First-principles data

* the gas-phase addition WO2Cl2 + GeH4 → W(GeH3O)(OH)Cl2: transition-state theory with Eckart tunneling on ωB97M-V//ωB97X-D3(BJ) (remark: not checked against measurements; needs a change of spin, so may be far slower; may be far slower at low pressure; a path in another spin may be far faster; strong spin-orbit coupling is left out) base-10 logarithm of the bimolecular rate constant in cm³ molecule⁻¹ s⁻¹ for the singlet path at 100 °C in the high-pressure limit -44.8, base-10 logarithm of the bimolecular rate constant in cm³ molecule⁻¹ s⁻¹ for the singlet path at 200 °C in the high-pressure limit -38.2, base-10 logarithm of the bimolecular rate constant in cm³ molecule⁻¹ s⁻¹ for the singlet path at 300 °C in the high-pressure limit -33.8, base-10 logarithm of the bimolecular rate constant in cm³ molecule⁻¹ s⁻¹ for the singlet path at 400 °C in the high-pressure limit -30.8
* lone iron adatom on a hexagonal BN monolayer, not reacted with the substrate: HSE06+D3(BJ)//r2SCAN+rVV10 (remark: the same calculation in r2SCAN+rVV10 missed its lab check) −E_ads, relative to the free atom (positive for stable adsorption) 0.04 eV
* amorphous 5:1:6 indium-gallium-zinc oxide, O atom (bonded to 2 In and 1 Zn at 1.96 to 2.11 Å), pristine structure from quench run 7: r2SCAN with semicore states (remark: such values missed their lab check; a learned potential made the glass; the sign means little, as η is near 1) nuclear quadrupole coupling constant C_Q of ¹⁷O -4.99 MHz
* oxidative addition reaction RuH₂(PF₃)₃ + CH₃OH → RuH₃(CH₃O)(PF₃)₃ in the gas phase: r2SCAN-D4//ωB97X-D3(BJ) (remark: the same calculation in ωB97M-V missed its lab check on transition metals' reaction enthalpies; a species has a lower, rearranged form; a species is a high-lying quintet, not what would really form) ΔHr(T = 298 K) 484.8 kJ/mol
* amorphous oxide of Ga and Zn in the atomic ratio 5:1, O atom (bonded to 3 Ga and 1 Zn; 3.43 Å from the defect) at interstitial H (charge +1; as a hydroxyl; nearest metals Ga at 2.3 Å, Zn at 2.4 Å, Zn at 2.8 Å, Ga at 3.0 Å and Ga at 3.3 Å): r²SCAN (remark: such values missed their lab check; a learned potential made the glass) nuclear quadrupole coupling constant C_Q of ¹⁷O 3.87 MHz, η (EFG) 0.55
* the gas-phase oxidative addition MoHCp(CO)2 + CH3CH2I → MoH(C2H5)CpI(CO)2: r2SCAN-D4//ωB97X-D3(BJ) (remark: the same calculation in ωB97M-V missed its lab check on transition metals' reaction enthalpies) ΔHr(T = 298 K) -133.7 kJ/mol
* monoclinic hafnium oxide, pair made of Sc at the Hf position and Nb at the Hf position, charge 0, atom: Sc with 7 O at 2.06 to 2.27 Å, part of the defect: r²SCAN ground-state Bader charge of Sc 2.12 e
* rutile tin dioxide (P4₂/mnm), Pd interstitial defect, at the lowest point of the migration energy curve: HSE (remark: not checked against measurements) lowest principal value of the defect elastic dipole, q = +2, Fermi energy at the valence-band maximum (expansion positive) 7.8 eV, median eigenvalue of Pij for q = +2 and EF = Ev (positive = lattice expansion) 16.5 eV, highest principal component of the elastic dipole tensor, P_max (charge state +2, Fermi level at the valence band maximum, positive for expansion of the host) 23.3 eV